Calculated properties

When a neutral V_Se center (next to 4 Pd) in CuPd5Se8 (I-4m2, No. 119) (vs. pure elements, 28 atoms/cell) is calculated with PBEsol, the E_f is 1.6 eV.
When a neutral V_N center in trinickel nitride (P6322, No. 182) (supercell of 24 atoms, under nitrogen-rich conditions) is calculated with r²SCAN, the E_f is 0.8 eV.
We ran PET-OMat-S (machine-learned potential) on Si3GeC4 (Amm2, No. 38) and found that its polycrystalline shear modulus in the Voigt-Reuss-Hill approximation is 140.3 GPa, its E_Hill is 335.7 GPa, its energy relative to the composition-weighted average of SiC and GeC in their P42/mnm forms is 11.38 meV/atom, its ν (Hill average) is 0.196, its Vickers hardness (empirical model) is 21.19 GPa and its longitudinal sound speed in the polycrystalline material is 9.969 km/s.
When a neutral Mg_Ag center in SnAgMg (F-43m, No. 216) (vs. pure elements, 24 atoms/cell) is calculated with HSE06 (remark: doubtful: it includes the strain energy of another functional's geometry), the E_f is 0.6 eV.
We ran HSE06+D3 on ZrSe2I2 (C2/m, No. 12) and found that its mean interlayer distance is 7.195 angstrom.
We ran sX-LDA on a neutral V_S center (site 1 of 4) in ZnCd5S4Te2 (P3m1, No. 156) (periodic cell with 36 atoms) and found that its calculated largest energy gap near the Fermi level is 0.514 eV and its calculated energy separation between the highest filled and lowest empty states is 0.514 eV.
When a (1 0 0)-oriented GaAg3Pd4 surface (I4/mmm, No. 139) (thickness t = 8.3 Å) is calculated with HSE06 (remark: doubtful: it includes the strain energy of another functional's geometry), the surface formation energy is 1.1 J/m².
When Pb substituting for Bi in FeBi2HfO6 (P21/c) (1 in 8) is calculated with HSE06 (remark: doubtful: it includes the strain energy of another functional's geometry), the ΔE_sub is 0.1 eV.
When a thin (111)-oriented layer of MoW (ca. 7 Å thick, outermost tungsten exchanged for ruthenium) is calculated with optB86b-vdW, the DOS near EF (about ±0.2 eV) is 1.302 states/eV per atom.
When a neutral Cl_Co center in a sheet of cobaltic chloride (periodic cell with 32 atoms) is calculated with HSE06, the conduction band minimum below the vacuum level is 6.4 eV.
We ran optPBE-vdW on a (100) film of BaNiO2 (about 14 Å thick, with Se for the outermost O) and found that its DOS near EF (about ±0.2 eV) is 0.280 states/eV per atom, its spin polarisation near the Fermi level is 13.22 % and its maximum local spin moment is 0.173 μ_B.
We ran optB88-vdW on a Cr_Mo center (site 2 of 2) in TaMo2VS8 (Pmm2, No. 25) (1 out of 4) (remark: doubtful: it includes the strain energy of another functional's geometry) and found that its ΔE_sub is 0.7 eV.
We ran PBEsol on Hf2RuAu6 (C2/m) and found that its lowest q = 0 optical phonon frequency ν_opt (minus sign if imaginary) is 71.16 cm⁻¹.
When an Au_Ir center in NiIrScMg (F-43m, No. 216) (1 out of 8) is calculated with r²SCAN, the ΔE_sub is 0.3 eV.
We ran PBEsol on a C_S center (site 2 of 2) in Y6SbP2S3 (P-1, No. 2) (1 out of 9) and found that its ΔE_sub is 3.8 eV.
We ran r2SCAN+SOC on MoNb2Ta2P5 (P-6m2, No. 187) and found that its DOS near EF (about ±0.4 eV) is 0.288 states/eV per atom.